Q: What does r²SCAN give for H-decorated O vacancy near the interface of amorphous Al2O3 on amorphous In3GaZn2O8 (distance from interface 1 into the amorphous Al2O3: 0.4 Å) (remark: one site in one model; a lower structure may be missing; the passivant doesn't stay bonded at the defect; includes a wider rearrangement of the stack; its depth differs with its charge; not checked against measurements)?
A: The E_bind (> 0 if bound) relative to interstitial H 5.8 Å into amorphous Al2O3, EF at VBM (a-In3GaZn2O8) is 0.19 eV, the H binding energy relative to interstitial H 5.8 Å into a-Al2O3, positive if bound, EF at midgap of a-In3GaZn2O8 is 0.19 eV and the H dissociation energy to interstitial H 5.8 Å into a-Al2O3, EF at the CBM of a-In3GaZn2O8 is 0.19 eV.

Task: estimate the r²SCAN-D4//ωB97X-D3(BJ) result for gaseous MoO2Cl (name: chlorodioxomolybdenum) (remark: not checked against measurements).
Answer: vertical ionization energy 9.51 eV, adiabatic ionization energy (AIE) 9.22 eV and EA_v 1.97 eV

Q: What does HSE06 ΔSCF on r²SCAN geometries give for an In atom (with a share of the trapped electrons; neighbours O at 2.06, 2.09 and 2.25 Å; nearest metal In at 2.76 Å; 2.13 Å from the defect) at an O vacancy holding one H (charge -1; as H on metal; the missing O was bonded to 2 In and 2 Zn; nearest metals In at 1.5 Å, In at 2.1 Å, Zn at 2.5 Å, Zn at 2.6 Å and Ga at 3.9 Å) in amorphous InGaZnO4 of low density (5.24 g/cm³) (remark: not checked against measurements; a learned potential made the glass; metals trap two of the electrons, and in HSE06 such forms are almost never as stable as charge +1; without the cell's charged background, about 0.2 eV higher per unit of positive charge)?
A: The In 3d binding energy relative to the average for indium in the defect-free film is 0.27 eV.

Q: What does PBE0-D3(BJ)//ωB97X-D3(BJ) give for the dissociation of BCl3(NH3) into BCl2(NH3) and Cl in the gas phase (remark: not checked against measurements)?
A: The bond cleavage energy at 0 K is 4.88 eV.

Task: estimate the r²SCAN on r²SCAN+rVV10 geometries result for reacted SiH(NMe2)3 (split into C6H18N3Si (on Si) and H (on Ni)) on bare Pnma-NiSi(010) (shortest cell edge along b) (θ = 0.89 nm⁻²) (remark: the thin slab distorts; the surface is metastable, as it has a lower form; other products may be lower).
Answer: work function (WF) of the surface with the adsorbed species 3.11 eV

Q: What does r²SCAN+rVV10 give for the etch step (*N)2(*NH)Si(NH2) + HF(g) → (*N)2(*NH)SiF + NH3(g) (HF replacing NH2) on amorphous Si3N4 with 4.3 NH2 and 4.3 NH per nm² (at the Si that starts bonded to N at 1.71, N at 1.71, N at 1.81 and N at 1.85 Å, whose 1.71 Å bond breaks, 1.16 nm² cell) (remark: its edge-sharing tetrahedra may be unusually reactive; one patch of a glass that a learned potential made; one site of one small amorphous model; other bonds change too; the surface is metastable, as it has a lower form)?
A: The zero-point correction ΔE_ZPE to the energy of reaction from isolated reactants to isolated products is 0.04 eV.

Task: estimate the r²SCAN+rVV10 result for a substrate-free Hf0.5Zr0.5O2 film 6 cation layers thick, cut parallel to the (101) plane of the tetragonal P42/nmc crystal (indexed on a 3.6 × 3.6 × 5.2 Å cell, Hf and Zr in alternate planes, bare, doped with 2 La for Hf and 1 O vacancy per 45 Å² cell, dopants in the middle layers) (remark: not checked against measurements; includes the doped film's leaving its phase).
Answer: average effective coordination number (ECN) of lanthanum atoms 7.75, average length of the bonds formed by lanthanum 2.450 angstrom, average Bader charge of La 2.16 e, closest La···La contact distance 3.70 angstrom, minimum distance between La and the oxygen vacancy 4.04 angstrom and mean Δ(bond vector) far from dopants 0.51 angstrom

Task: estimate the PBEsol ΔSCF on r²SCAN+rVV10 geometries result for an Al atom (bonded to 2 C and Cl, and to Si of the surface) of intact adsorbed AlMe2Cl on clean Si(100)-p(2×2) with buckled dimers (θ = 0.85 nm⁻²) (remark: its lab check passed, but had no case like this; partly dissociated, with a bond stretched by over 18%; its calibration, in a metal, may not carry over; at best metastable, as a reacted form is lower).
Answer: Al 2p3/2 BE (vs. E_vac of the adsorbate-free surface, one-point calibration to experiment) 77.91 eV

Q: What does HSE06 on r²SCAN+rVV10 geometries give for In-substituted wurtzite Al0.67Sc0.33N (16.7% cation-site substitution) (no applied stress, one quasirandom Al24Sc16In8N48 supercell, lowest-energy route found for polarity inversion of 48 f.u., path unconstrained)?
A: The calculated band gap (at the transition state) is 3.40 eV.

Task: estimate the RPBE//r²SCAN+rVV10 result for the ligand transfer F* + B(CH3)3 → CH3* + BF(CH3)2, which hands CH3 to a top Zn atom (originally bonded to 4 F and 1 O) on fluorinated wurtzite ZnO(10-10), with 11.9 F per nm² (1.34 nm² cell) (remark: r2SCAN+rVV10 missed its lab check on barriers; the surface is metastable, as it has a lower form).
Answer: ΔE‡ relative to the adsorbed state 0.81 eV, transition-state energy vs. reactants at infinite separation 1.29 eV, energy barrier of the back reaction from the adsorbed products 0.95 eV and overall barrier height with desorption, max(Ej − Ei) for state j after state i 1.29 eV

Q: What does RPBE give for CF on the TiN(111) surface passivated by a complete layer of NH where the next N layer would be (coverage 1.08 per nm², reacted: split into CHN (with NH from the surface, unbound) and F (on Ti), 1 C-F bond opened) (remark: not checked against measurements; an idealized termination; other products may be lower)?
A: The reactive adsorption energy relative to the gas-phase molecule (negative = exothermic) is -4.09 eV.

Task: estimate the GGA-PBEsol result for the P21/c monoclinic phase of ZrO2 with Ca dopants at 3.12% of cation sites and charge-neutralizing O vacancies at 1.56% of sites (on a (111) polar-phase template at +3% epitaxial strain, in its own energetically favored orientation, one Zr31CaO63 quasirandom configuration) (remark: not checked against measurements).
Answer: energy above the polar Pca2_1 film -46.9 meV per formula unit

Q: What does PBEsol on rescaled r²SCAN geometries give for a free-standing (110) nanofilm (thickness 1.88 nm) of scandium trialuminide (Al3Sc) (Pm-3m, #221) (13-atomic-layer slab, Al termination on both surfaces, 300 K, current ∥ [1-10]) (remark: not checked against measurements)?
A: The ballistic conductance per unit width for a Fermi level shift of -0.2 eV is 9.11 G₀/nm, the ballistic conductance per unit width for a Fermi level shift of -0.1 eV is 9.78 G₀/nm, the ballistic conductance per unit width for a Fermi level shift of +0.1 eV is 10.5 G₀/nm and the ballistic conductance per unit width for a Fermi level shift of +0.2 eV is 11.0 G₀/nm.

Q: What does DFT-LDA give for La,Ta co-doped antipolar orthorhombic Pbca HfO2 with 3.12% La and 3.12% Ta on the cation sites (unstressed, disorder represented by a single Hf30LaTaO64 quasirandom cell) (remark: not checked against measurements)?
A: The pseudocubic short-axis length is 4.967 angstrom, the intermediate-length cell edge in the pseudocubic setting is 5.017 angstrom and the max(apc, bpc, cpc) is 5.187 angstrom.

Task: estimate the PBE0-D3(BJ) on r²SCAN+rVV10 geometries result for the reaction Si-CH3 + NH3 → Si-NH2 + CH4 of one molecule with one Si-CH3 bond in methyl-terminated OSG (SiCOH) with Me/Si = 1.0 (Si22C22O33H66 cell) (one bond chosen as representative, 1.84 Å long, coordination 3 O + 1 C at the attacked Si and 3 H + 1 Si at the leaving C, angles to the bond at that C 109°, 111°, 113°) (remark: barely checked against measurements; the glass is a bond-switching model; probably about 0.2 eV too low, to judge by coupled cluster on molecules).
Answer: reaction barrier measured from the free molecule and the empty glass 2.35 eV

Q: What does r²SCAN give for wurtzite Al0.67Sc0.33N co-doped with Mg (2.08% of cation sites) and Ti (2.08% of cation sites) (cell and ions relaxed to zero stress, one Al30Sc16TiMgN48 SQS cell, single ferroelectric domain) (remark: not checked against measurements)?
A: The piezoelectric stress constant e33 is 2.52 C m⁻², the piezoelectric stress constant e31 is -0.69 C m⁻², the piezoelectric stress constant e15 is -0.22 C m⁻² and the effective piezoelectric stress coefficient e31,f of a clamped film is -2.32 C m⁻².